Calculated properties

When an O atom (neighbours Ga at 1.83 Å (which has 4 O), Zn at 2.11 Å (5 O), In at 2.24 Å (6 O), In at 2.33 Å (6 O)) in amorphous InGaZnO4 (cooled at 3 K/ps) (defect-free, quenched sample 6, 1 eV broadening, energy scale calibrated to ZnO's measured peak) is calculated with r2SCAN with half a core hole (remark: not checked against measurements; a learned potential made the glass), the peak cross-section of the O K-edge absorption (1st of 3 peaks) is 1.18 Mb, the peak cross-section of the O K-edge absorption (2nd of 3 peaks) is 1.15 Mb and the peak cross-section of the O K-edge absorption (3rd of 3 peaks) is 0.36 Mb. When an O atom (neighbours In at 2.14 Å (which has 6 O), In at 2.16 Å (6 O), In at 2.16 Å (6 O), In at 2.20 Å (6 O)) in In2O3 in the amorphous state (defect-free, melt-quenched sample 5, broadened by 1 eV, energy scale aligned to the experimental peak of ZnO) is calculated with LAK with a full core hole on r2SCAN geometries (remark: not checked against measurements; a learned potential made the glass), the peak cross-section of the O K-edge absorption (1st of 2 peaks) is 1.38 Mb and the peak cross-section of the O K-edge absorption (2nd of 2 peaks) is 0.87 Mb. When an O atom (neighbours Ga at 1.94 Å (which has 6 O), Ga at 1.97 Å (5 O), In at 2.06 Å (5 O); 2.81 Å from the defect) at an O vacancy (charge 0; the missing O was bonded to 2 In and 1 Ga; nearest metals In at 2.2 Å, In at 2.3 Å, Ga at 2.9 Å, In at 3.0 Å and Zn at 3.4 Å) in amorphous multicomponent oxide with In, Ga and Zn cations in a mole ratio of 2:3:1 (1 eV broadening applied, energy calibrant: measured ZnO peak) is calculated with r2SCAN with a full core hole (remark: not checked against measurements; a learned potential made the glass; it may ionize in a larger cell), the peak cross-section of the O K-edge absorption (1st of 3 peaks) is 0.49 Mb, the peak cross-section of the O K-edge absorption (2nd of 3 peaks) is 0.94 Mb and the peak cross-section of the O K-edge absorption (3rd of 3 peaks) is 0.87 Mb. We ran r2SCAN with a full core hole on an O atom (neighbours In at 2.10 Å (which has 6 O), In at 2.12 Å (5 O), In at 2.21 Å (6 O), Ga at 2.29 Å (5 O)) in amorphous In-Ga mixed oxide with a molar In-to-Ga ratio of 2:1 (defect-free, melt-quenched sample 5, broadened by 1 eV, energy scale aligned to the experimental peak of ZnO) (remark: not checked against measurements; a learned potential made the glass) and found that its peak cross-section of the O K-edge absorption (1st of 4 peaks) is 1.17 Mb, its peak cross-section of the O K-edge absorption (2nd of 4 peaks) is 0.66 Mb, its peak cross-section of the O K-edge absorption (3rd of 4 peaks) is 0.73 Mb and its peak cross-section of the O K-edge absorption (4th of 4 peaks) is 0.56 Mb. When an O atom (neighbours Zn at 1.88 Å (which has 4 O), Zn at 1.89 Å (4 O), Zn at 1.90 Å (5 O)) in amorphous Ga-Zn mixed oxide with a molar Ga-to-Zn ratio of 1:2 (defect-free, melt-quenched sample 1, broadened by 1 eV, energy scale aligned to the experimental peak of ZnO) is calculated with r2SCAN with half a core hole (remark: not checked against measurements; a learned potential made the glass), the peak cross-section of the O K-edge absorption (1st of 2 peaks) is 1.15 Mb and the peak cross-section of the O K-edge absorption (2nd of 2 peaks) is 0.50 Mb. We ran r2SCAN with half a core hole on an O atom (neighbours Ga at 1.84 Å (which has 4 O), Zn at 2.14 Å (6 O), In at 2.27 Å (5 O), In at 2.31 Å (6 O); 3.29 Å from the defect) at an O vacancy (charge +2; the missing O was bonded to 2 In, 1 Ga and 1 Zn; nearest metals Zn at 2.5 Å, In at 2.8 Å, Ga at 2.8 Å, In at 3.3 Å and In at 3.5 Å) in amorphous multicomponent oxide with In, Ga and Zn cations in a mole ratio of 3:2:1 (1 eV broadening applied, energy calibrant: measured ZnO peak) (remark: not checked against measurements; a learned potential made the glass; includes a lasting rearrangement of the glass) and found that its peak cross-section of the O K-edge absorption (1st of 3 peaks) is 1.39 Mb, its peak cross-section of the O K-edge absorption (2nd of 3 peaks) is 0.67 Mb and its peak cross-section of the O K-edge absorption (3rd of 3 peaks) is 0.85 Mb. When an O atom (neighbours Ga at 1.82 Å (which has 4 O), Ga at 1.93 Å (5 O), Ga at 2.01 Å (5 O)) in amorphous In-Ga oxide (In:Ga = 1:2) (defect-free, quenched sample 5, 1 eV broadening, energy scale calibrated to ZnO's measured peak) is calculated with r2SCAN with half a core hole (remark: not checked against measurements; a learned potential made the glass), the peak cross-section of the O K-edge absorption (1st of 2 peaks) is 1.29 Mb and the peak cross-section of the O K-edge absorption (2nd of 2 peaks) is 0.95 Mb.